Simulation summary

N vacancy near the interface of SiO2 on Si3N4 (model 2), 2.2 Å into the amorphous Si3N4 from interface 2, at a site bonded to 3 Si by hybrid DFT (HSE06) (remark: one site in one model; a metastable level; the glass itself may hold the carrier; not converged with the cell's size; this method missed its lab check) -> transition level above valence band of amorphous Si3N4 (+2/+1) 0.36 eV, transition level below conduction band of amorphous Si3N4 (+2/+1) 4.08 eV, transition level above valence band of amorphous SiO2 (+2/+1) 2.98 eV, transition level below conduction band of amorphous SiO2 (+2/+1) 4.50 eV